Calculated properties

With r²SCAN, we obtain for La2RuIrIn4 (Amm2, orthorhombic) an elastic constant (C11) of 93.1 GPa, an elastic constant (C12) of 87.5 GPa, an elastic constant (C13) of 64.1 GPa, an elastic constant (C22) of 122 GPa, an elastic constant (C23) of 47.6 GPa and an elastic constant (C33) of 133 GPa.

With r²SCAN+rVV10, we obtain for La6BiS4 (Cmcm) an elastic constant (C44) of 22.7 GPa, an elastic constant (C55) of 34.1 GPa and an elastic constant (C66) of 54.1 GPa.

With r²SCAN, we obtain for AgAu3 (I4/mmm) an elastic constant (C11) of 159 GPa, an elastic constant (C12) of 131 GPa, an elastic constant (C13) of 129 GPa, an elastic constant (C33) of 160 GPa, an elastic constant (C44) of 34.4 GPa and an elastic constant (C66) of 34.9 GPa.

With r²SCAN, we obtain for Ca2IrGe2 (C2/m) an elastic constant (C11) of 102 GPa, an elastic constant (C12) of 48.1 GPa, an elastic constant (C13) of 35.6 GPa, an elastic constant (C22) of 152 GPa, an elastic constant (C23) of 38.7 GPa and an elastic constant (C33) of 155 GPa.